First-principles data

1. sulfur substituted on an Mo site at the coincidence interface of tetragonal MoSi₂(110) with TiN(001), lowest-energy site, one solute atom per 1.06 nm², 6:12 surface unit cell match, twist angle 1.7°, TiN strain 2.7% and -3.8%: r²SCAN (remark: an idealized interface, with no sites tried inside the TiN) shortest S–Si interatomic distance involving the solute 2.21 Å, shortest S–Ti interatomic distance involving the solute 2.37 Å, shortest S–N interatomic distance involving the solute 2.94 Å, Bader charge of the S solute -1.38 e, S solute Voronoi volume 16.1 Å³